Computed values

Calculations on the removal of one surface atom as AlO(g) on NiAl(110) slab, initially bare, with O surface coverage of 17.3 atoms per square nanometre (0.92 nm² cell) with rev-vdW-DF2//r²SCAN+rVV10 (remark: not checked against measurements; a rebuilt layer, which a real surface needn't reach; an upper bound; its electronic state is in doubt; r2SCAN+rVV10's magnetism here may be an artefact) yield a lowest-energy removal cost among the sites examined, any ligands taken off the surface of 6.17 eV.
Calculations on the removal of one surface atom as AlF3(g) on hydroxylated α-Al2O3(0001) at 15.3 bridging OH per 100 Å² after adsorbing 4.4 HF per 100 Å² (1.37 nm² cell) with RPBE//r²SCAN+rVV10 (remark: not checked against measurements; a rebuilt layer, which a real surface needn't reach; an upper bound) yield a lowest-energy removal cost among the sites examined, any ligands taken off the surface of 2.36 eV.
With rev-vdW-DF2//r²SCAN+rVV10, we obtain for the removal of one surface atom as NH3(g) on AlN(10-10), with one OH on each top Al and one H on each top N, after adsorbing 6.5 HCl per nm² (0.93 nm² cell) (remark: not checked against measurements; a rebuilt layer, which a real surface needn't reach; an upper bound; the starting surface has a lower form) a lowest-energy removal cost among the sites examined, any ligands taken off the surface of 1.66 eV.
With HSE06//r²SCAN+rVV10, we obtain for the removal of one surface atom as HfCl4(g) on rearranged configuration of clean monoclinic HfO2(001) after HCl adsorption at 11.4 molecules/nm² (1.05 nm² cell) (remark: not checked against measurements; a rebuilt layer, which a real surface needn't reach; an upper bound) a lowest-energy removal cost among the sites examined, any ligands taken off the surface of 1.32 eV.
Calculations on the removal of one surface atom as Ti(g) on rearranged form of bare C54-TiSi2(001), after adsorbing 23.0 H per nm² (1.57 nm² cell) with rev-vdW-DF2//r²SCAN+rVV10 (remark: not checked against measurements; a rebuilt layer, which a real surface needn't reach; an upper bound) yield a lowest-energy removal cost among the sites examined, any ligands taken off the surface of 7.22 eV.
With HSE06//r²SCAN+rVV10, we obtain for the removal of one surface atom as GeBr2(g) on Br-covered Ge(100) at 12.5 Br atoms/nm², starting from the clean p(2×2) buckled-dimer surface (1.28 nm² cell) (remark: not checked against measurements; a rebuilt layer, which a real surface needn't reach; an upper bound) a lowest-energy removal cost among the sites examined, any ligands taken off the surface of 1.25 eV.
Calculations on the removal of one surface atom as TiF4(g) on hydroxylated anatase TiO2(001), with 4.7 terminal OH per nm², after adsorbing 6.2 HF per nm² (1.28 nm² cell) with rev-vdW-DF2//r²SCAN+rVV10 (remark: not checked against measurements; a rebuilt layer, which a real surface needn't reach; an upper bound) yield a lowest-energy removal cost among the sites examined, any ligands taken off the surface of 3.05 eV.
With r²SCAN+rVV10, we obtain for the removal of one surface atom as WF6(g) on clean W(110) surface after uptake of 7.1 F atoms/nm² (0.85 nm² cell) (remark: not checked against measurements; an upper bound) a lowest-energy removal cost among the sites examined, any ligands taken off the surface of 7.61 eV.
Calculations on the removal of one surface atom as CuI2(g) on clean Cu(110) surface after uptake of 8.4 I atoms/nm² (0.72 nm² cell) with RPBE//r²SCAN+rVV10 (remark: not checked against measurements; a rebuilt layer, which a real surface needn't reach; an upper bound) yield a lowest-energy removal cost among the sites examined, any ligands taken off the surface of -0.23 eV.
With HSE06//r²SCAN+rVV10, we obtain for the removal of one surface atom as H2O(g) on initially bare wurtzite ZnO(10-10), after adsorbing 17.9 H per nm² (1.34 nm² cell) (remark: not checked against measurements; a rebuilt layer, which a real surface needn't reach; an upper bound) a lowest-energy removal cost among the sites examined, any ligands taken off the surface of 0.42 eV.
With rev-vdW-DF2//r²SCAN+rVV10, we obtain for the removal of one surface atom as NH3(g) on GaN(0001), with OH on three in four of the top Ga atoms and H2O on the rest, after adsorbing 1.0 HF per nm² (1.05 nm² cell) (remark: not checked against measurements; an upper bound; the polar slab has an unscreened field; the starting surface has a lower form) a lowest-energy removal cost among the sites examined, any ligands taken off the surface of 1.43 eV.
With HSE06//r²SCAN+rVV10, we obtain for the removal of one surface atom as MgCl2(g) on initially bare MgO(100), after replacing 0.7 O per nm² by 2 Cl each (1.41 nm² cell) (remark: not checked against measurements; an upper bound) a lowest-energy removal cost among the sites examined, any ligands taken off the surface of 5.12 eV.